Calculated properties

[MACE-MPA-0 (machine-learned potential)] ZrRuFeSn in F-43m, +1.6% uniaxial strain along [110] (remark: without LO-TO splitting): top optical phonon = 200 cm-1
[PBEsol] MgLu2IrO6 in R-3: net moment = 0.08 μB/atom
[PBEsol] As1 Li1 Sn1 in R-3m, No. 166, -1% biaxial strain in the (10-10) plane (remark: without LO-TO splitting): top optical phonon = 341 cm-1
[r2SCAN+rVV10] Co1 Fe3 N2 Ni2 Zn2 in Fmmm, No. 69: volume = 10.6 Å³/atom